DFT results

According to r2SCAN+rVV10, the etch step (*O)2SiF2 + HF(g) + HF(g) → (*O)SiF3 + *OH + HF(g) (HF breaking the Si-O back bond, with a second HF as the proton's relay; once the site has reacted with 1 HF) on α-cristobalite SiO₂(101) with 4.9 ≡Si-OH per nm² (one OH per surface Si bearing it) (1.63 nm^2 surface supercell) (remark: this method missed its lab check on barriers; a higher saddle may lie on the way) has a ΔE‡ relative to the adsorbed state of 1.41 eV, an energy of the TS referenced to the separated reactants of -0.01 eV and an E_TS − E_products(ads) of 0.95 eV. According to RPBE//r2SCAN+rVV10, the etch step H(g) → H (on its neighbour Si), with none of the surface's bonds parted (the first reaction of H• near the Si-Si back bond of (*Si)3SiCl) on Si(111), with one Cl on each top Si atom (1.15 nm² cell) (remark: r2SCAN+rVV10 missed its lab check on barriers; another bond may react more easily; semilocal DFT tends to lower or remove radicals' barriers; the saddle may be that of another motion) has a ΔE‡ relative to the adsorbed state of 0.37 eV, an energy of the TS referenced to the separated reactants of 0.44 eV, a reverse activation barrier, E_a,rev of 0.64 eV and an overall activation barrier (maximum energy increase from any state to a subsequent one) of 0.44 eV.